First-principles data

MACE-MPA-0 (machine-learned potential) predicts that VIrCo (P6₃/mmc) (+0.75% biaxial strain in the (0001) plane) has a volume of 12.7 Å³ per atom.
PBEsol gives Ti₂NbPd (Fm3̄m) an elastic constant C44 of 49.52 GPa, a Drude plasma energy (mean over directions) of 4.475 eV, a resistivity times mean free path, ρλ (mean over directions) of 8.715 10⁻¹⁶ Ω m², a Poisson's ratio (Hill average) of 0.334, a longitudinal speed of sound in a polycrystal of 5.567 km/s and a transverse speed of sound in a polycrystal of 2.777 km/s.
PET-OMat-S (machine-learned potential) predicts that Ag4Ti2S2Te3Se (P1) has a lowest optical phonon at the zone centre (negative if imaginary) of 23.50 cm⁻¹.
MACE-MPA-0 (machine-learned potential) gives Ba₂ErPO₆ (Fm3̄m) a volume of 13.0 Å³ per atom.
r2SCAN predicts that Cd₂BiSbO₆ (R3̄) (remark: without LO-TO splitting) has a highest zone-center phonon frequency of 675 cm⁻¹.
PET-MAD-S 1.6 (machine-learned potential) predicts that Mo4Si3Ge (C2/m) has a formation energy of -0.11 eV per atom.
PET-MAD-S 1.6 (machine-learned potential) predicts that CsLi₂ScBr₆ (R3̄) has a shear modulus (Hill average) of 7.09 GPa, a Young's modulus (Hill average) of 18.18 GPa, an elastic constant C11 of 30.32 GPa, an elastic constant C12 of 8.44 GPa, an elastic constant C13 of 6.68 GPa and an elastic constant C33 of 22.52 GPa.
LDA gives LuCoH₆ (R3̄m) a mean electron effective mass of 0.64 electron masses.